{"compound": "baddeleyite (zirconium dioxide)", "system": "point defect Sc_Zr, charge -1, atom: Zr with 7 O at 2.01 to 2.30 Å, 3.9 Å from the defect", "method": "r2SCAN", "net Bader charge on Zr in the ground state [e]": 2.65, "Zr Bader charge variation ΔQ with respect to the perfect lattice [e]": -0.01}